Computed values

When the N-W pair (NO–WHf) in HfZrO₄ (HZO) in No. 7 (polar orthorhombic phase, Hf and Zr in alternate (001) planes, charge 0, spin 1/2, on the O site with 2 Hf and 1 Zr at a mean 2.11 Å, about C1 symmetry, nucleus: Zr with 7 O at 2.04 to 2.28 Å, 3.4 Å from the atom with the most spin) is calculated with DD-PBE0 on HSE06 geometries (remark: hardly checked against measurements for such a metal; the isotropic part is numerically unsure by about 3 MHz; the isotropic part lacks core polarization), the isotropic ⁹¹Zr hyperfine coupling a is -17.0 MHz.